First-principles data

## ScZrZn2 (Cmcm)
PET-OMAD-S (machine-learned potential) results
lowest optical phonon at the zone centre (negative if imaginary): 61.70 cm⁻¹

## Sc3Ru2IrAl3 (P-62m)
PET-OMat-S (machine-learned potential) results
lowest optical phonon at the zone centre (negative if imaginary): 103.4 cm⁻¹

## Zr4PtZn (C2/m)
PET-OMAD-S (machine-learned potential) results
lowest optical phonon at the zone centre (negative if imaginary): 27.29 cm⁻¹

## SnGe4Si (I-4m2)
PBEsol results
lowest optical phonon at the zone centre (negative if imaginary): 53.86 cm⁻¹